Computed values

[DFT-PBE] Li2TaNbO6 [R-3], +1% biaxial strain in the (0001) plane: effective mass of electrons = 0.60 m₀
[DFT (r2SCAN)] IrRh4Al5 [P4/m] (remark: doubtful: it includes the strain energy of another functional's geometry): E_form = -1.15 eV atom⁻¹
[DFT (LDA)] Al3As2Sb [No. 156], +1% biaxial strain parallel to (0001), zero out-of-plane strain: directionally averaged hole effective mass (harmonic mean) = 0.272 m₀, E_strain = 2.331 meV atom⁻¹, ⟨σ_∥⟩ (tension positive) = 1.583 GPa
[MACE-MPA-0 (machine-learned potential)] ordered Sn0.5Si0.5O2 [No. 4], +0.75% uniaxial deformation along [001]: mean atomic volume = 18.8 Å3/atom